r²SCAN gives C on a Si site at the Σ5 (310)[001] symmetric tilt grain boundary of CaF2-type CoSi2 (ground-state solute position, one solute per 0.89 nm² of boundary) a shortest C-Co distance from the solute of 1.89 Å, a shortest C-Si distance from the solute of 2.08 Å, a Bader charge of the C solute of -1.28 e and a Voronoi volume of the C solute of 12.5 Å³.